Simulation summary

ωB97X-D3(BJ) gives gaseous Mo(acac)3⁺ (triplet, cation of: tris(acetylacetonato)molybdenum) a charge on the Mo atom from Hirshfeld population analysis (HPA) of 0.82 e, a least positive Hirshfeld charge on one acetylacetonato ligand of 0.05 e, a most positive Hirshfeld charge on one acetylacetonato ligand of 0.06 e, a Mo Hirshfeld spin population of 1.60, a lowest Hirshfeld spin population on one acetylacetonato ligand of 0.13 and a highest Hirshfeld spin population on one acetylacetonato ligand of 0.16.